DFT results

According to r2SCAN with semicore states, an In atom (bonded to 5 O at 2.10 to 2.28 Å) in low-density amorphous structure of InGaZnO4 at 5.53 grams per cubic centimetre (defect-free, quenched sample 5) (remark: such values missed their lab check, which had only other elements; a learned potential made the glass) has a ¹¹⁵In quadrupolar coupling constant C_Q of -213 MHz.

At the PBEsol ΔSCF on r2SCAN+rVV10 geometries level, a surface O atom (bonded to H and Si, and to Hf of the adsorbate; 0.2 Å below the adsorbate-free surface's top heavy atom) beside the adsorbed product of the step O-Hf(MeCp)2(OMe)* + O3 → O-Hf(MeCp)(OMe)(MeCpO3)* (earlier: Hf(MeCp)2Me(OMe) binds at O-H and loses Me as CH4) on OH-terminated α-cristobalite SiO2(101) bearing 4.9 single Si–OH groups per square nanometer (coverage 0.61 per nm²) (remark: its lab check passed, but had no case like this; the product may have lower forms) shows an O 1s core-electron binding energy (CEBE) from the adsorbate-free substrate's vacuum level on a scale anchored to one measured line of 538.85 eV and a ΔE_B(O 1s) relative to the substrate line of 0.91 eV.